DFT results

Formula	Space group	Case	Functional	Remark	Result
non-polar orthorhombic (Pbcn) ZrO2 with Sc on 12.5% of the cation sites and Ta on 12.5% of the cation sites	-	stress-free, one quasi-random Zr24Sc4Ta4O64 cell	r²SCAN+rVV10	not checked against measurements	shortest edge of the pseudocubic cell 4.949 Å; middle edge of the pseudocubic cell 5.187 Å; longest edge of the pseudocubic cell 5.668 Å
non-polar Pbcn phase of HfO2	-	coherent with the (001) plane of the polar phase at 0% biaxial strain, in its own most stable orientation	HSE06 on r²SCAN+rVV10 geometries	not checked against measurements	highest filled level relative to the polar Pca21 film's (aligned at the anions) -0.32 eV; lowest empty level relative to the polar Pca21 film's (aligned at the anions) -0.02 eV
the aqueous half-reaction [Au(OH)4]⁻ + 2 H⁺ + 2 e⁻ ⇌ [Au(OH)2]⁻ + 2 H2O	-	-	DLPNO-CCSD(T)/CBS//B3LYP-D4 plus ωB97M-V/SMD solvation with no outer waters	the same calculation in ωB97M-V/SMD missed its lab check; the method's mean absolute error on like measurements is 0.29 V	standard reduction potential vs SHE 1.22 V
nitrogen substituting for oxygen in amorphous indium gallium zinc oxide (In:Ga:Zn = 1:3:2)	-	charge +1, as N bonded to an O, with O bonded to Ga at 1.90 Å, Zn at 2.00 Å, Zn at 2.42 Å, and N bonded to Zn at 1.90 Å, Zn at 2.06 Å, In at 2.18 Å	r2SCAN meta-GGA	a learned potential made the glass	O-N bond length 1.523 Å; highest harmonic wavenumber of the defect's atoms, with the host held 780 cm-1; Bader charge of that O -0.91 e; Bader charge of that N -0.82 e
F atom elimination from C2H5F upon gas-phase electron capture to leave the C2H5⁻ anion	-	parent molecule: fluoroethane	B2GP-PLYP-D3(BJ)//ωB97X-D3(BJ)	not checked against measurements	thermochemical threshold energy at 0 K 5.07 eV
undoped tetragonal Hf0.5Zr0.5O2 (P42/nmc) with charge-uncompensated vacancies on 6.25% of O sites	-	fully relaxed Hf16Zr16O60 supercell, one special quasi-random structure	DFT-LDA	the same calculation in r2SCAN+rVV10 missed its lab check	mean static permittivity (at fixed strain) 49.5; lowest principal static permittivity (at fixed strain) 20.4; middle principal static permittivity (at fixed strain) 60.8; highest principal static permittivity (at fixed strain) 67.4
OH-terminated α-cristobalite SiO2(101), 4.9 single SiOH/nm²	-	reaction O-SiMe3* + InMe3 → O-InMe2* + SiMe4 (inhibitor's displacement; following O-H* + SiMe3(NMe2) → O-SiMe3* + HNMe2; the grafted Si is bonded to one O of the surface), surface cell area 1.63 nm²	r²SCAN+rVV10	-	zero-point correction to the activation barrier (from the adsorbed state) -0.03 eV; zero-point correction to the transition-state energy (relative to the separated reactants) -0.01 eV; zero-point correction to the adsorption energy before reaction 0.01 eV; zero-point correction to the reaction energy (from the separated reactants to the separated products) 0.02 eV
CH3N(CH2)CH3 adsorbed on Al-terminated RuAl(100)	-	-	optB88-vdW//rev-vdW-DF2	the same calculation in rev-vdW-DF2 missed its lab check	formation energy (against CH4(g), NH3(g) and H2(g)) 1.66 eV
Zr(MeCp) adsorbed on Si-terminated ZrSi2(021) (axes c < a < b)	-	-	r²SCAN+rVV10//rev-vdW-DF2	the same calculation in rev-vdW-DF2 missed its lab check	formation energy (against Zr(s), CH4(g) and H2(g)) 3.70 eV
Zn and Si co-doped wurtzite AlN (16.7% and 16.7% of cation sites, respectively)	-	(0001)-oriented film at -3% biaxial strain, single Al32Zn8Si8N48 special quasirandom structure	r²SCAN+rVV10	not checked against measurements	static permittivity perpendicular to c (at fixed strain) 8.02; static permittivity along c (at fixed strain) 9.26
tetragonal PbZr0.5Ti0.5O3(001) film (space group P4mm) between two short-circuited NbO2-terminated SrNbO3(001) electrodes	-	17 cation planes thick, ending in PbO, ordered alloy, cubic perovskite SrNbO3 strained to fit the film, abrupt single-domain model, at the interface that the polarization points toward	r²SCAN+rVV10	not checked against measurements	areal density of contacts from the film's Pb to the electrode's Sr 6.3 per nm²; shortest length of contacts from the film's Pb to the electrode's Sr 4.08 Å; mean length of contacts from the film's Pb to the electrode's Sr 4.08 Å
amorphous Ta2O5 substrate (OH coverage 4.7 nm⁻²) bearing the MoCl4* and Cl* fragments of MoCl5 in a relaxed configuration where Mo has pulled one O off the surface	-	reaction MoOCl4* + H2 → MoHCl4(OH)*, 1.27 nm² surface unit cell, gas-phase pressure of 10 Pa	transition-state theory on optB88-vdW//r²SCAN+rVV10	not checked against measurements; a higher saddle may lie on the way; one patch of a glass that a learned potential made; the precursor's own reaction is doubtful; the reference surface relaxed to a lower form; the slab has a lower form; with estimated vibrations	log10 of the rate constant of the reaction from the adsorbed state in s⁻¹ (250 °C) -8.5
adsorbate-free (111) surface of CoSi2 with Si/Co/Si as its top three atomic layers	-	surface Co atom (bonded to 7 Si, and to Si of the adsorbate; 0.4 Å below the adsorbate-free surface's top heavy atom) beside reacted SiHMe3 (split into C3H9Si (on Co) and H (on Co and Si)), at a coverage of 0.91/nm²	PBEsol ΔSCF on r²SCAN+rVV10 geometries	its lab check passed, but had no case like this; its calibration, in a metal, may not carry over; other products may be lower	core-level Co 2p3/2 binding energy (from the Fermi level, calibrated to one measured line) 778.54 eV
copper (Cu)	Fm-3m, No. 225	step running along the [1-12] direction on the (110) facet, unreconstructed, monatomic step, from vicinal (13 11 -1), terrace width 12.4 Å	r²SCAN+rVV10 on rescaled PBEsol geometries	this method missed its lab check	step formation energy per period 184 meV; step formation energy per length 42.1 meV/Å
TiN (100), bare	-	reaction Mo(PhEt)2 → C16H19Mo* + H* (by C-H scission, on the surface's metal atoms; Mo(PhEt)2 = bis(ethylbenzene)molybdenum) at a full inhibitor layer of bis(dimethylamino)dimethylsilane (bound by SiMe2(NMe2)2 → SiC4H12N* + C2H6N*; 1.1 per nm²), less one molecule per cell,, 1.78 nm² surface unit cell	optB88-vdW//r²SCAN+rVV10	not checked against measurements; a structure isn't fully relaxed; from a constrained structure, not a true saddle	transition-state energy (relative to the separated reactants) 0.03 eV; shift of the transition-state energy by the inhibitor (inhibited less uninhibited surface, each at its best site) 0.13 eV
amorphous indium gallium zinc oxide with an atomic ratio of In:Ga:Zn = 3:1:2	-	Zn atom (bonded to 4 O at 1.93 to 2.02 Å), pristine, quenched model 4	HSE06 on r²SCAN geometries	such values missed their lab check; a learned potential made the glass	quadrupole coupling C_Q of ⁶⁷Zn 17.2 MHz